| formula | symmetry | system | method | result |
|---|---|---|---|---|
| rhombohedral ordered W0.5Mo0.5S2 | R3m, rhombohedral | neutral W vacancy (V_W), 24-atom cell, from the pure elements | PET-MAD-S 1.6+D3(BJ) (machine-learned potential) | energy of formation 5.7 eV |
| WN | P63/mmc | Nb substituting for W (site 2 of 2), 1 in 16 | DFT (r2SCAN) | unit cell dimension a 2.842 angstrom; lattice parameter c 11.60 angstrom; avg. dopant–NN distance (6 neighbors) 2.261 angstrom; atomic volume change ΔΩ/Ω0 0.400 % |